At the r²SCAN level, the Y-Cu compound Y2Cu3 [No. 64] shows a K0 of 84 GPa. At the r²SCAN level, ordered U2Co2Ga0.5Al0.5 [No. 10] shows a K0 of 170 GPa. At the r2SCAN+U level, MnTe6O13 [No. 148] shows a K0 of 42 GPa. According to r2SCAN+rVV10, Ag2BiIO6 [No. 2] has a K0 of 76 GPa.